Calculated properties

## TiIr2Ga in P4/mmm, Sn substituting for Ga, 1 in 8
r2SCAN meta-GGA results
lattice parameter a: 4.089 Å
length of lattice vector c: 3.484 Å
mean distance between the dopant and its 12 nearest neighbours: 2.808 Å
per-atom volume change ΔV/V_0: 1.381 %

## Zn2CrAl3O8 in #166
HSE06 hybrid DFT results
lattice parameter a: 5.729 Å
length of lattice vector c: 14.25 Å